Computed values

We ran r2SCAN meta-GGA on GdGaAl (P-6m2) and found that its mass density is 6.45 g/cm^3, its crystal binding energy relative to isolated atoms is 4.11 eV per atom and its N(E_F) is 0.407 per eV per atom.
When rhombohedral Zr2MnCo4Sn intermetallic (R-3m, #166) is calculated with r2SCAN meta-GGA, the V/N is 14.7 A^3/atom.
When tetragonal Cs5Co2F12 (cesium cobalt fluoride) (P4/m, #83) is calculated with r2SCAN+U, the heat of formation is -2.62 eV per atom.
When SrCoSi2O6 (C2/c) is calculated with r2SCAN+U, the computed band-gap energy is 3.70 eV.